DFT-r2SCAN predicts that calcium magnesium dicarbonate (space group R32) has a D$_{calc}$ of 2.81 g/cm^3 and an atomization energy per atom of 5.89 eV/atom. As measured, CaMg(CO3)2 (dolomite, R-3) has a density of 2.85 g/cm³.
r2SCAN+D4 gives PNH$_{2}$Br$_{3}$ (space group P$\bar{1}$) a D$_{calc}$ of 3.27 g/cm^3 and an E$_{hull}$ (compound itself excluded from the hull) of 198 meV/atom.
DFT-PBE gives TiIrAl (space group Pnma) a D$_{calc}$ of 9.87 g/cm^3, an atomization energy per atom of 6.16 eV/atom and a density of states at the Fermi energy of 0.59 per eV per atom.
DFT-r2SCAN predicts that Ti$_{3}$BC (space group R$\bar{3}$m) has a D$_{calc}$ of 4.48 g/cm^3, an E$_{hull}$ (compound itself excluded from the hull) of 51 meV/atom, an atomization energy per atom of 6.33 eV/atom and a density of states at the Fermi energy of 0.60 per eV per atom.